DFT results

PBEsol run on V3Sb2Se3 in P-62m, uniaxial strain ε = +2.4% along [0001] finished: ⟨ε_⊥⟩ = -0.510 %
PBE run on lithium niobite (LiNbO2) finished: calculated E_g = 1.7 eV
PET-OMat-S (machine-learned potential) run on Ni3Sn2Sb2 in C2/m finished: minimum optical phonon frequency ω_min at the Γ point (imaginary modes negative) = 84.82 1/cm
PBEsol run on Li3Co2VO6 in C2/m, uniaxial strain ε = -2% along [010] finished: atomic volume = 8 Å³ per atom
PET-OMat-S (machine-learned potential) run on TiCo6Ge3Si3 in P6mm finished: enthalpy of formation = -0.4 eV/atom
r2SCAN run on ThAl in Cmcm finished: density of states within about 0.2 eV of the Fermi energy = 0.941 states/eV per atom, mean carrier speed at the Fermi energy = 3.662 10⁵ m/s, Voigt–Reuss–Hill shear modulus = 39.83 GPa, VRH-averaged elastic modulus E = 100.9 GPa, ν_VRH = 0.267, longitudinal sound speed in the polycrystalline material = 3.959 km s⁻¹
r2SCAN run on PdNiS2 in Pmm2 (remark: doubtful: it includes the strain energy of another functional's geometry) finished: enthalpy of formation = -0.4 eV/atom
r2SCAN run on Mn4HgGaO7 in P6_3/mmc finished: net magnetic moment μ = 1.5 μB per atom